{"compound": "Ba₅Se₄Te", "space_group": "Immm", "method": "r2SCAN+rVV10", "bulk modulus K [GPa]": 38}
{"compound": "Ni₄PdPt₃", "space_group": "P4mm", "method": "r2SCAN", "bulk modulus K [GPa]": 224}
{"compound": "Ga₅PtSc₃", "space_group": "P6̄2m", "method": "r2SCAN", "bulk modulus K [GPa]": 110}
{"compound": "Ca₃Ga₂O₁₂Si₃", "space_group": "Ia3̄d", "method": "r2SCAN", "bulk modulus K [GPa]": 164}
{"compound": "In₃Te", "space_group": "Imma", "method": "r2SCAN+rVV10", "bulk modulus K [GPa]": 37}
{"compound": "BaGaMgSr", "space_group": "F4̄3m", "method": "r2SCAN", "bulk modulus K [GPa]": 23}
{"compound": "NbV4W3", "space_group": "Pmmm", "method": "r2SCAN", "bulk modulus K [GPa]": 234}
{"compound": "Ba3Al2Si2", "space_group": "Immm", "method": "r2SCAN", "bulk modulus K [GPa]": 37}
{"compound": "Sr3BiP", "space_group": "Pnma", "method": "r2SCAN+rVV10", "bulk modulus K [GPa]": 35}
{"compound": "Mg3CoAl3Si2", "space_group": "P-62m", "method": "r2SCAN", "bulk modulus K [GPa]": 84}
{"compound": "Pt₂Sb", "space_group": "Cmc2₁", "method": "r2SCAN", "bulk modulus K [GPa]": 170}
{"compound": "ZrSe5", "space_group": "Cmcm", "method": "r2SCAN+rVV10", "bulk modulus K [GPa]": 30}